Calculated properties

compound, space group, system, method, remark, result, measured
SnSi₂, I4₁/amd, under biaxial strain of +0.8% in the (110) plane, HSE06, -, calculated smallest direct gap 0.602 eV, -
CoPtSi₄, P4/mmm, at 12 gigapascals, LDA, -, volume 13 Å³/atom, -
Au₂Al, P2₁/m, -, PET-OMAD-S (machine-learned potential), -, formation energy -0.3 eV/atom, "Au2Al (γ): formation enthalpy = -104.7 kJ/mol, or -0.3617 eV/atom"
Sr₄Zn₂SbAsBi₂, Cm, -, r²SCAN+D3(BJ), doubtful: it includes the strain energy of another functional's geometry, energy of mixing from Sr2ZnAsBi and Sr2ZnSbBi in the Cmc21 structure 7.097 meV/atom, -
Mg₃CdS₄, R3̄m, -, PBEsol, -, calculated smallest direct gap 2.202 eV, -
2H-YCuO2, P63/mmc, at 5 GPa, SCAN+rVV10, -, volume 15 Å³/atom, -
Sc₂SiSe, R3̄m, -, HSE12, -, lowest optical phonon at the zone centre (negative if imaginary) 158.4 cm⁻¹, -
Y₂Ge, R3̄m, -, HSE06, -, calculated band gap 0.0 eV, -
EuIrGe₂, R3̄m, -, HSE06, -, elastic Debye temperature 228.6 K, -
B₂PAs, P4̄m2, -1.2% uniaxial deformation along [100], PBEsol, -, "energy relative to the unstrained cell 1.989 meV/atom; uniaxial stress, positive in tension -4.275 GPa", -
B₃P₂Sb, Imm2, +1.2% uniaxial deformation along [100], r²SCAN, -, volume 14 Å³/atom, -
SnGe₂SiO₈, C2/m, -, MS-PBEl, doubtful: it includes the strain energy of another functional's geometry, formation energy -1.8 eV/atom, -